Calculated properties

the reaction Ru(cymene)(tmm)* → Ru(cyclo[C(CH(CH3)2)CHCHC(CH2)CHCH])(tmm)* + H* on Ru(0001) precovered with 7.5 CO per nm², 1.59 nm² cell, cymene: p-cymene, tmm: trimethylenemethane
functional: harmonic transition-state theory on optB88-vdW//rev-vdW-DF2
remark: the same calculation in rev-vdW-DF2 missed its lab check on clean surfaces' barriers; may be too fast, as any rise to the separated fragments isn't counted
log10 of the forward rate constant in s⁻¹ (200 °C): 4.2
log10 of the forward rate constant in s⁻¹ (300 °C): 5.5
log10 of the forward rate constant in s⁻¹ (400 °C): 6.4

reaction Zn(C2H5)2* → Zn(C2H5)* + C2H5* on Ir(111) precovered with 2.5 Me-amd per nm², 1.61 nm² cell, Me-amd: N,N'-dimethylacetamidinate
functional: harmonic transition-state theory on r2SCAN+rVV10//rev-vdW-DF2
remark: the same calculation in rev-vdW-DF2 missed its lab check on clean surfaces' barriers; an adsorbed state may be short-lived; the saddle is mainly another motion than the bond's breaking; may be too fast, as any rise to the separated fragments isn't counted
log10 of the forward rate constant in s⁻¹ (200 °C): 12.1
log10 of the forward rate constant in s⁻¹ (300 °C): 12.1
log10 of the forward rate constant in s⁻¹ (400 °C): 12.2